Calculated properties

[PBE+D3(BJ)] Sn2Mo2Se7S (space group Pm): formation energy = -0.4 eV per atom
[LDA] rhombohedral K2Sn2O3: formation energy = -1.6 eV per atom
[LDA] WTiRu2O8 (space group Cmm2) (remark: doubtful: it includes the strain energy of another functional's geometry): formation energy = -2.3 eV per atom
[r²SCAN] RbKH2 (space group R-3m) (remark: doubtful: it includes the strain energy of another functional's geometry): formation energy = -0.3 eV per atom